First-principles data

In<sub>6</sub>GaP<sub>3</sub>As<sub>4</sub> in R3m, #160 by r2SCAN+D3(BJ) => formation energy -0.4 eV/atom